First-principles data

Within BLYP, CsInBiH (No. 156) (+2% biaxial strain in the (0001) plane) is found to have an average volume per atom of 39 A^3/atom.